Computed values

When Sn3Si5C2Ge6 in P1 is calculated with DFT-r2SCAN, the lattice parameter a is 3.872 Å, the lattice parameter b is 6.753 Å and the unit-cell parameter c is 12.75 Å.